low-density amorphous structure of InGaZnO$_{4}$ at 5.24 grams per cubic centimetre, O atom (bonded to 2 In, 1 Ga and 1 Zn at 2.03 to 2.29 Å), quenched structure 5, no defects by LAK on r2SCAN geometries (remark: such values missed their lab check; a learned potential made the glass) → quadrupole coupling C_Q of ¹⁷O -1.82 MHz